- V_O near the Al2O3/GaN(0001) interface, 3.8 Å into amorphous Al2O3 from interface 2 (N face, (000-1), of GaN), site bonded to 4 Al: HISS (remark: one site in one model; a metastable level in HSE06; the glass itself may hold the carrier; the same calculation in HSE06 missed its lab check) (+1/0) charge transition level above the VBM of GaN 3.76 eV